{"formula": "ScZr3In4", "sg": "P4/mmm", "xc": "DFT (r2SCAN)", "absorption of a small sphere in water (400 to 700 nm) [μm²/μm³]": 14, "absorption of a small sphere in water (700 to 1350 nm) [μm²/μm³]": 6.9}
{"formula": "Cu2RhSe4", "sg": "P2/m", "xc": "DFT (r2SCAN)", "absorption of a small sphere in water (400 to 700 nm) [μm²/μm³]": 14, "absorption of a small sphere in water (700 to 1350 nm) [μm²/μm³]": 7.0}